- Rh$_{3}$Se$_{8}$ [No. 148], substitutional Ni on the Rh site, 1 out of 9: GGA-PBEsol density of states within about 0.4 eV of the Fermi energy 0.326 states/eV per atom, electron spin polarization in an energy window around E$_{F}$ -0.47 %, total magnetization of the cell 0.354 Bohr magnetons, highest spin magnetic moment among all atomic sites 0.183 Bohr magnetons
- (10-10)-oriented Mg$_{3}$La$_{3}$Pt$_{2}$Pd surface [No. 189], 19.8-Å-thick slab: r²SCAN calculated E$_{gap}$ 0.00 eV
- (0 1 0)-oriented MgBe$_{2}$Te$_{3}$ surface [No. 9], 12.6-Å-thick slab: HSE average nearest-neighbor distance 2.466 angstrom, vertical distance between the film's topmost and bottommost nuclei 10.79 angstrom, minimum nearest-neighbour distance 2.352 angstrom
- Y4Fe4InGa [C2/m]: optB86b-vdW (remark: doubtful: it includes the strain energy of another functional's geometry) formation energy referenced to the Cmmm phases of Y$_{2}$Fe$_{2}$In and Y$_{2}$Fe$_{2}$Ga 7.716 meV per atom
- ScNi$_{2}$Al$_{3}$ [No. 194], substitutional Zn on the Ni site, 1 out of 16: r²SCAN unit-cell edge length a 4.050 angstrom, length of lattice vector c 12.53 angstrom, average distance from the dopant site to its 7 nearest neighbors 2.653 angstrom, volume change per atom 0.817 %
- IrN$_{2}$ [No. 14], substitutional B on the N site (site 1 of 2), 1 out of 24: r²SCAN substitution energy 0.09 eV
- ordered Sn$_{0.5}$Ge$_{0.5}$Te$_{0.5}$S$_{1.5}$ [No. 1]: PET-MAD-S 1.6+D3(BJ) (machine-learned potential) v$_{t}$ (polycrystal) 1.765 km/s, Debye temperature from elastic constants 192.5 K
- (11-20)-oriented BaVF$_{6}$ surface [No. 166], 7.4-Å-thick slab: HSE calculated E$_{gap}$ 3.31 eV
- Y4PtZn2Al [R-3m]: PET-MAD-S 1.6 (machine-learned potential) bulk modulus 70 GPa
- TaIrZn$_{2}$ [No. 216]: MGGAC (remark: doubtful: the gap is so narrow that the bands may be inverted) m$_{e}$* 0.76 m0
- (0 1 0)-oriented ordered PbSnSe$_{0.5}$Te$_{1.5}$ surface [No. 12], 8.9-Å-thick slab: PET-OMat-S (machine-learned potential) γ$_{surf}$ 0.18 J/m^2
- SrIn5 [Cmmm], (100) surface, 7.0 Å film: GGA-PBEsol WF 3.56 eV
- ordered In$_{0.5}$Ga$_{0.5}$P$_{0.375}$As$_{0.625}$ [No. 156], neutral In antisite on the As site (site 3 of 5), periodic cell with 48 atoms: r²SCAN+D3(BJ)-ATM (remark: doubtful) total magnetization of the cell 0.155 Bohr magnetons, highest spin magnetic moment among all atomic sites 0.015 Bohr magnetons
- Ag6Cu [I4/mmm]: r²SCAN unit-cell edge length a 2.892 angstrom, length of lattice vector c 27.54 angstrom
- Sc$_{6}$C$_{2}$Bi$_{3}$ [No. 139]: PET-OMat-S (machine-learned potential) Voigt–Reuss–Hill shear modulus 36.85 GPa, VRH Young's modulus 94.01 GPa, elastic stiffness c11 137.2 GPa, elastic stiffness c12 53.03 GPa, elastic stiffness c13 36.00 GPa, elastic stiffness c33 110.8 GPa
- ordered In$_{0.25}$Al$_{0.75}$P$_{0.25}$As$_{0.75}$ [No. 156], substitutional N on the P site (next to 3 Al and 1 In), 1 out of 6: r²SCAN+rVV10 substitution energy 0.92 eV